Simulation summary

| Formula | Case | Theory | Remark | Result |
|---|---|---|---|---|
| hydroxylated m-HfO2(-111) with 2.3 terminal OH, 2.3 bridging OH and 2.3 H2O per nm² | N atom (in C9H17N2Zr; bonded to 2 C and Zr; N-C 1.45 Å, N-Zr 2.10 Å) of the adsorbed product of the step O-H* + ZrCp(NMe2)3 → O-Zr(C5H5)(NMe2)2* + HNMe2, adsorbate coverage of 0.76 per nm² | HSE06 ΔSCF on r2SCAN+rVV10 geometries | its lab check passed, but had no case like this; the product may have lower forms | core-level N 1s binding energy (from the vacuum level of the adsorbate-free surface, calibrated to one measured line) 402.00 eV |
| clean TiN(100) | N atom (bonded to 2 C and Hf, and to Ti of the surface; one of 3 alike) of intact adsorbed Hf(NEtMe)4, adsorbate coverage of 0.56 per nm² | PBEsol ΔSCF on r2SCAN+rVV10 geometries | its lab check passed, but had no case like this; the hole is probably overscreened in this small cell | core-level N 1s binding energy (from the Fermi level, calibrated to one measured line) 399.20 eV; core-level N 1s binding-energy shift (relative to the substrate's own line) 1.76 eV |
| bare β-Si3N4 (0001) surface | surface N atom (bonded to 2 Si, and to Al of the adsorbate; 0.3 Å below the adsorbate-free surface's top heavy atom) beside intact adsorbed AlMe2(OiPr), adsorbate coverage of 0.67 per nm² | HSE06 ΔSCF on r2SCAN+rVV10 geometries | its lab check passed, but had no case like this; the surface is metastable, as it has a lower form; at best metastable, as a reacted form is lower | core-level N 1s binding energy (from the vacuum level of the adsorbate-free surface, calibrated to one measured line) 402.77 eV; core-level N 1s binding-energy shift (relative to the substrate's own line) 0.12 eV |